Calculated properties

Crystal, Space group, Theory, Average volume per atom [Å³/atom]
YAlTa2O8, No. 82, GGA-PBEsol, 10.7